First-principles data

Compound & Symmetry & Case & Theory & Result \\
\hline
Sr$_{3}$Mg$_{2}$P$_{4}$ & C2/m & biaxially strained by +2% in the (100) plane, cell otherwise fixed & r2SCAN & nearest-neighbor distance averaged over all atoms 2.689 angstrom; shortest center-to-vertex distance in the Sr coordination polyhedron 3.073 angstrom; maximum first-shell bond length around strontium 3.691 angstrom \\
AuCu$_{5}$Sn$_{6}$ & C2/m & sheared by +2.25% between the [001] and [010] axes & PBEsol & nearest-neighbor distance averaged over all atoms 2.583 angstrom; shortest center-to-vertex distance in the Cu coordination polyhedron 2.483 angstrom; maximum first-shell bond length around copper 2.786 angstrom \\
Mg$_{2}$SiGeO$_{6}$ & P1 & +1.5% [001] uniaxial strain, lateral dimensions fixed & r2SCAN & nearest-neighbor distance averaged over all atoms 1.772 angstrom; shortest center-to-vertex distance in the Mg coordination polyhedron 1.826 angstrom; maximum first-shell bond length around magnesium 2.334 angstrom \\
Na$_{2}$MoF$_{6}$ & P-31m & biaxially strained by +1.5% in the (10-10) plane, cell otherwise fixed & r2SCAN & nearest-neighbor distance averaged over all atoms 2.042 angstrom; shortest center-to-vertex distance in the Na coordination polyhedron 2.281 angstrom; maximum first-shell bond length around sodium 2.302 angstrom \\
GaNaTe2 & I4/mcm, #140 & on the lattice of InGaTe2 & PBEsol & nearest-neighbor distance averaged over all atoms 2.823 angstrom; mean distance between the sodium site and the 10 closest atoms 3.447 angstrom \\
Pd6Cu2B & Fm-3m & +3% biaxial strain in the (001) plane, other dimensions held & r2SCAN & nearest-neighbor distance averaged over all atoms 2.236 angstrom; shortest center-to-vertex distance in the Cu coordination polyhedron 2.846 angstrom; maximum first-shell bond length around copper 2.889 angstrom \\
Li2ZnBr2I2 & P1 & +2% uniaxial strain along [010], other dimensions held & HSE06 & nearest-neighbor distance averaged over all atoms 2.533 angstrom; shortest center-to-vertex distance in the Br coordination polyhedron 2.460 angstrom; maximum first-shell bond length around bromine 2.558 angstrom \\
ordered Zn$_{0.375}$Hg$_{0.625}$S & Pm & lattice fixed to that of Zn$_{3}$Cd$_{5}$S$_{8}$ & HSE06 & nearest-neighbor distance averaged over all atoms 2.425 angstrom; mean distance between the mercury site and the 4 closest atoms 2.544 angstrom \\
monoclinic Ga$_{2}$S$_{3}$ & Cc & sheared by +3.38% between the [001] and [010] axes & HSE06 & nearest-neighbor distance averaged over all atoms 2.245 angstrom; shortest center-to-vertex distance in the S coordination polyhedron 2.197 angstrom; maximum first-shell bond length around sulfur 2.343 angstrom \\
HfTiNi$_{2}$Si$_{2}$ & Amm2 & biaxially strained by +3% in the (001) plane, cell otherwise fixed & r2SCAN & nearest-neighbor distance averaged over all atoms 2.514 angstrom; shortest center-to-vertex distance in the Ti coordination polyhedron 2.413 angstrom; maximum first-shell bond length around titanium 2.738 angstrom \\
Nb4TeS7 & P3m1 & +3.38% shear strain between [11-20] and [0001] & r2SCAN+D3(BJ) & nearest-neighbor distance averaged over all atoms 2.493 angstrom; shortest center-to-vertex distance in the Nb coordination polyhedron 2.459 angstrom; maximum first-shell bond length around niobium 2.791 angstrom \\
PbSrPBr & R3m & +1.5% [1-100] uniaxial strain, lateral dimensions fixed & r2SCAN+rVV10 & nearest-neighbor distance averaged over all atoms 2.952 angstrom; shortest center-to-vertex distance in the P coordination polyhedron 2.846 angstrom; maximum first-shell bond length around phosphorus 3.051 angstrom \\
2H-CuAlO$_{2}$ & P6$_{3}$/mmc & sheared by +2.25% between the [1-100] and [0001] axes & HSE06 & nearest-neighbor distance averaged over all atoms 1.877 angstrom; shortest center-to-vertex distance in the Cu coordination polyhedron 1.866 angstrom; maximum first-shell bond length around copper 1.866 angstrom \\
TiTeSe2 & Pm & +3.6% uniaxial strain along [100], other dimensions held & r2SCAN+D3(BJ) & nearest-neighbor distance averaged over all atoms 2.572 angstrom; shortest center-to-vertex distance in the Ti coordination polyhedron 2.595 angstrom \\
Sc6P4SeS & C2 & on the lattice of Sc6As4SeS & r2SCAN & nearest-neighbor distance averaged over all atoms 2.665 angstrom; mean distance between the phosphorus site and the 6 closest atoms 2.695 angstrom \\
InGaAl4Se6 & Cm & +2.25% shear strain between [010] and [001] & HSE06+D3 & nearest-neighbor distance averaged over all atoms 2.448 angstrom; shortest center-to-vertex distance in the Ga coordination polyhedron 2.490 angstrom; maximum first-shell bond length around gallium 2.506 angstrom \\
TiIr$_{2}$B$_{4}$ & Immm & lattice fixed to that of TiCo$_{2}$B$_{4}$ & r2SCAN & nearest-neighbor distance averaged over all atoms 1.895 angstrom; mean distance between the iridium site and the 7 closest atoms 2.160 angstrom \\
Ti$_{3}$VS$_{3}$Se$_{5}$ & P3m1 & +3% [1-100] uniaxial strain, lateral dimensions fixed & rev-vdW-DF2 & nearest-neighbor distance averaged over all atoms 2.506 angstrom; shortest center-to-vertex distance in the V coordination polyhedron 2.424 angstrom; maximum first-shell bond length around vanadium 2.455 angstrom \\
W$_{2}$Co$_{3}$Ag$_{3}$ & Amm2 & sheared by +1.5% between the [100] and [001] axes & r2SCAN & nearest-neighbor distance averaged over all atoms 2.461 angstrom; shortest center-to-vertex distance in the Ag coordination polyhedron 2.614 angstrom; maximum first-shell bond length around silver 2.969 angstrom \\
C$_{4}$H$_{16}$B$_{5}$NO$_{11}$ & P1 & biaxially strained by +1.5% in the (001) plane, cell otherwise fixed & HSE06+D3 & nearest-neighbor distance averaged over all atoms 1.150 angstrom; shortest center-to-vertex distance in the B coordination polyhedron 1.352 angstrom; maximum first-shell bond length around boron 1.481 angstrom \\
ZrSe$_{3}$ & Cmcm & biaxially strained by -3% in the (010) plane, cell otherwise fixed & r2SCAN+D3(BJ) & nearest-neighbor distance averaged over all atoms 2.542 angstrom; shortest center-to-vertex distance in the Zr coordination polyhedron 2.723 angstrom; maximum first-shell bond length around zirconium 2.813 angstrom \\
Mg3ZnO4 & Pmmm & +2% biaxial strain in the (100) plane, other dimensions held & PBEsol & nearest-neighbor distance averaged over all atoms 2.129 angstrom; shortest center-to-vertex distance in the O coordination polyhedron 2.113 angstrom; maximum first-shell bond length around oxygen 2.158 angstrom \\
Ba$_{3}$ZrTiRuO$_{9}$ & Amm2 & lattice fixed to that of Sr$_{3}$ZrTiRuO$_{9}$ & r2SCAN & nearest-neighbor distance averaged over all atoms 2.128 angstrom; average first-shell bond length around the Ba site 2.823 angstrom \\
Pd$_{2}$Se$_{3}$ & R-3m & lattice fixed to that of Pd$_{2}$Te$_{3}$ & r2SCAN+rVV10 & nearest-neighbor distance averaged over all atoms 2.575 angstrom; mean distance between the selenium site and the 3 closest atoms 2.580 angstrom \\